DFT results

[PET-OMAD-S (machine-learned potential)] ZnSnPAs(11-20) in R3m, t_film = 6.2 Å: surface energy γ = 0.66 J/m²
[DFT-PBE] HfTiN in Pmn21, (100) surface, 7.8 Å film (remark: doubtful: it includes the strain energy of another functional's geometry): surface energy γ = 2.42 J/m²
[DFT-r2SCAN] gamma-titanium aluminide(101), t_film = 4.6 Å: surface energy γ = 1.91 J/m²
[EAM (force field)] W2Mo(001) in I4/mmm, t_film = 9.5 Å: surface energy γ = 3.21 J/m²
[DFT-PBE] CsCl-type LaHg(110), t_film = 13.8 Å: surface energy γ = 0.67 J/m²
[DFT-PBEsol] YInAl2N4(11-20) in R3m, t_film = 4.7 Å: surface energy γ = 1.26 J/m²
[DFT-PBEsol] AuPS4(100) in I-4, t_film = 16.4 Å (remark: doubtful: it includes the strain energy of another functional's geometry): surface energy γ = -0.13 J/m²
[EAM (force field)] hcp nickel(0001) in P6_3/mmc, t_film = 16.3 Å: surface energy γ = 1.43 J/m² [lab value: Ni (Fm-3m): mean surface energy 1.73 J/m²]
[PET-OMAD-S (machine-learned potential)] TaNbO5 in Pmn21, (100) surface, 3.8 Å film: surface energy γ = 0.61 J/m²
[r2SCAN+rVV10] rock-salt aluminum nitride(001), t_film = 18.2 Å: surface energy γ = 1.82 J/m²
[DFT-PBEsol] CoFe(11-20) in R-3m, t_film = 8.7 Å: surface energy γ = 2.76 J/m²
[PBE+D3] α-quartz beryllium fluoride(0001) in P3_121, t_film = 7.0 Å (remark: doubtful: it includes the strain energy of another functional's geometry): surface energy γ = 0.94 J/m²
[PET-MAD-S 1.6 (machine-learned potential)] alpha-niobium subcarbide(100) in Pnma, t_film = 10.9 Å: surface energy γ = 3.19 J/m²
[SevenNet-0 (machine-learned potential)] α-CsCl in Pm-3m, (110) surface, 5.8 Å film: surface energy γ = 0.11 J/m²
[PBE+D3] fluorite-type Al2Cu in Fm-3m, (110) surface, 8.2 Å film (remark: doubtful: it includes the strain energy of another functional's geometry): surface energy γ = 1.62 J/m²
[DFT-PBE] β1-NiZn(110), t_film = 5.7 Å (remark: doubtful: it includes the strain energy of another functional's geometry): surface energy γ = 1.54 J/m²
[PET-OMAD-S (machine-learned potential)] SnGeO4 in Cmmm, (100) surface, 9.8 Å film: surface energy γ = 1.21 J/m²
[DFT-PBE] wurtzite GaN in P63mc, (10-10) surface, 5.6 Å film: surface energy γ = 1.40 J/m²
[PET-OMat-S (machine-learned potential)] Ta2W3(010) in Fmmm, t_film = 9.1 Å: surface energy γ = 2.85 J/m²
[DFT-PBE] Nb2WCN2(11-20) in P3m1, t_film = 7.4 Å: surface energy γ = 3.02 J/m²
[DFT (LDA)] Heusler VCo2Sn(110), t_film = 4.2 Å (remark: doubtful: it includes the strain energy of another functional's geometry): surface energy γ = 1.65 J/m²
[MACE-MPA-0 (machine-learned potential)] α-thorium disilicide(110), t_film = 7.2 Å: surface energy γ = 1.01 J/m²
[DFT-PBEsol] hafnium titanate (HfTiO4) in P2_12_12, (010) surface, t_film = 7.6 Å: surface energy γ = 1.42 J/m²
[optB86b-vdW] beta-nickel monoaluminide(110), t_film = 6.1 Å (remark: doubtful: it includes the strain energy of another functional's geometry): surface energy γ = 1.87 J/m²